LDA+SOC gives a (100) film of ScTe4 (about 13 Å thick, with S for the outermost Te) (remark: doubtful) a work function φ of 5.52 eV.